Simulation summary

## Mn4Al3Si5 (P4mm), double counting: fixed, bands: r2scan, kelvin: 600
r2SCAN+DMFT at 600 K with a fixed double counting results
remark: with mostly assumed scattering
paramagnetic DMFT electronic thermal conductivity at 600 K: 3.8 W/(m·K)

## CoNiCu2 (P-6m2), double counting: fixed, bands: r2scan, kelvin: 600
r2SCAN+DMFT at 600 K with a fixed double counting results
remark: with mostly assumed scattering
paramagnetic DMFT electronic thermal conductivity at 600 K: 39.5 W/(m·K)

## YCo2Ge (Pnma), double counting: fixed, bands: r2scan, kelvin: 600
r2SCAN+DMFT at 600 K with a fixed double counting results
remark: with mostly assumed scattering
paramagnetic DMFT electronic thermal conductivity at 600 K: 13.7 W/(m·K)

## NaLaCo4P4 (P4/mmm)
r2SCAN+DMFT at 600 K with a fixed double counting results
remark: with mostly assumed scattering
paramagnetic DMFT electronic thermal conductivity at 600 K: 28.2 W/(m·K)

## CrMnSi4 (Cmmm), double counting: fixed, bands: r2scan, kelvin: 600
r2SCAN+DMFT at 600 K with a fixed double counting results
remark: with mostly assumed scattering
paramagnetic DMFT electronic thermal conductivity at 600 K: 11.3 W/(m·K)